- reaction Si2H6* → 2 SiH3* on Co/Si-terminated CoSi(100) precovered with 1.9 (EtCp) per nm², in-plane cell area 1.56 nm²: optB88-vdW//rev-vdW-DF2 (remark: the same calculation in rev-vdW-DF2 missed its lab check on clean surfaces' barriers; it may split as it lands; the barrier may be too high, as the path starts above the reactants' lowest state; a lower path, on which other bonds change too, may exist) activation barrier from the adsorbed reactant 1.28 eV